Simulation summary

Q: What does r2SCAN give for an O atom (bonded to 3 Ga; 2.51 Å from the defect) at an O vacancy with one H 3.0 Å away (charge -1; as H on metal; the missing O was bonded to 3 Ga; the metals nearest to the vacant site are Ga at 1.0 Å, Ga at 1.8 Å, Ga at 2.5 Å, Ga at 3.0 Å and Ga at 3.2 Å) in Ga2O3 in the amorphous phase (remark: such values missed their lab check; a learned potential made the glass; metals trap two of the electrons; includes a lasting rearrangement of the glass)?
A: The quadrupole coupling C_Q of ¹⁷O is 6.21 MHz and the field-gradient asymmetry η is 0.10.